[DFT-r2SCAN] trigonal barium zincate [P3₁21, #152]: density = 5.80 g/cm3, decomposition energy (negative if stable) = -11 meV per atom, cohesive energy of the solid = 4.56 eV atom⁻¹